Simulation summary

- Sn3Sr2Zn6 (P-62m): r²SCAN n(Zn 3d) per atom summed over filled states 10, E_F-referenced center of mass of the occupied Zn 3d partial DOS -7.60 eV, n(Sn 5s) per atom summed over filled states 1.7, E_F-referenced center of mass of the occupied Sn 5s partial DOS -7.81 eV, n(Sn 5p) per atom summed over filled states 4.1, E_F-referenced center of mass of the occupied Sn 5p partial DOS -2.64 eV